Computed values

| Compound | Space group | Case | Method | Result |
|---|---|---|---|---|
| ZnIn2SSe3 | P1, no. 1 | neutral Se-on-S antisite defect, 35 atoms per supercell, pure elements as reference | DFT (PBEsol) | formation energy 0.1 eV |
| Ti2CrZn | P4/mmm, no. 123 | (110)-oriented surface, 8.7 Å thick | hybrid DFT (HSE06) | calculated energy band gap 0.0 eV |